{"formula": "In₂ZrI₆", "sg": "P2₁/c", "case": "gap: HSE06, wavelength: 589, thickness: 500", "xc": "PBE with spin-orbit coupling, by independent particles and with the shift to HSE06's gap, where absorption reaches 1 per μm", "photon energy at which absorption reaches 1 per μm with spin-orbit coupling [eV]": 1.93}